When Ti6Mn4FeRu (I4/mmm) is calculated with DFT (LDA), the net spin moment is 0.00 Bohr magnetons per atom. We ran DFT (r2SCAN) on Cd2MnI5Cl (Cm) and found that its net spin moment is 0.56 Bohr magnetons per atom.